DFT results

bare monoclinic HfO2(001), C atom (bonded to H, 2 C and Ru, and to Hf of the surface; one of 2 alike) of intact adsorbed Ru(EtCp)2, coverage 0.95 per nm² by HSE06 ΔSCF on r²SCAN+rVV10 geometries (remark: not checked against measurements; the surface is metastable, as it has a lower form; partly dissociated, with a bond stretched by over 18%; a bond of the surface opens) → core-level C 1s binding-energy shift (relative to C bonded to H, 2 C and Ru in gaseous Ru(EtCp)2, a mean over 2 such atoms) 0.19 eV
α-cristobalite SiO$_{2}$(101) at a surface fluorine coverage of 4.9 nm⁻², C atom (bonded to 2 H, N and C; C-N 1.46 Å, C-C 1.53 Å; one of 3 alike) of intact adsorbed Hf(NEtMe)4, adsorbate coverage of 0.61 per nm² by r²SCAN ΔSCF on r²SCAN+rVV10 geometries (remark: not checked against measurements) → core-level C 1s binding-energy shift (relative to C bonded to 2 H, N and C in gaseous Hf(NEtMe)4) 0.52 eV, initial-state part of the C 1s shift (relative to C bonded to 2 H, N and C in gaseous Hf(NEtMe)4) 1.08 eV, final-state (screening) part of the C 1s shift (relative to C bonded to 2 H, N and C in gaseous Hf(NEtMe)4) -0.56 eV